{"compound": "ordered Hg0.5Zn0.5Se", "space_group": "I-42d", "system": "In-on-Zn substitution (In_Zn), 1 in every 8 substituted", "method": "r²SCAN", "substitution energy E_sub [eV]": 0.8}
{"compound": "manganese aluminum (MnAl)", "space_group": "P4/mmm", "system": "Hf-on-Mn substitution (Hf_Mn), 1 in every 16 substituted", "method": "GGA-PBEsol", "substitution energy E_sub [eV]": 0.8}